{"compound": "(100) FePtNi surface", "space_group": "No. 44", "system": "film thickness 4.0 Å", "method": "DFT (PBE)", "net magnetic moment μ [μ_B/atom]": 1.4}
{"compound": "FeAl", "space_group": "Pm-3m", "system": "(110) surface, 8.0 Å film", "method": "DFT (LDA)", "net magnetic moment μ [μ_B/atom]": 0.6}
{"compound": "TiAl3O6", "space_group": "R3", "method": "BLYP", "net magnetic moment μ [μ_B/atom]": 0.1}
{"compound": "TiRuO4", "space_group": "Cmmm", "system": "(100) surface, 9.7 Å film", "method": "DFT (PBEsol)", "net magnetic moment μ [μ_B/atom]": 0.1}
{"compound": "TiMoFe2", "space_group": "P4/mmm", "system": "(110) surface, 6.3 Å film", "method": "DFT (PBE)", "net magnetic moment μ [μ_B/atom]": 0.1}
{"compound": "MnFeNi₂Pt₄", "space_group": "No. 139", "method": "DFT (PBEsol)", "net magnetic moment μ [μ_B/atom]": 1.2}
{"compound": "(001) alpha-Sr₂VO₄ surface", "space_group": "No. 139", "system": "film thickness 6.3 Å", "method": "DFT (PBE)", "net magnetic moment μ [μ_B/atom]": 0.1}
{"compound": "L12 MnPt3", "space_group": "Pm-3m", "system": "(111) surface, 8.9 Å film", "method": "r²SCAN+rVV10", "net magnetic moment μ [μ_B/atom]": 1.2}